Calculated properties

[r2SCAN] tetragonal ordered Zr0.5Ti1.5Cu (P4mm, tetragonal): unscreened plasma energy of free electrons = 3.04 eV, least unscreened plasma energy over polarisations = 2.29 eV, lowest plasmon = 15.62 eV, plasmonic quality −ε1/ε2 at 633 nm = 0.01, sunlight absorbed by an opaque piece = 39 %, daylight through a 10 nm film = 16 %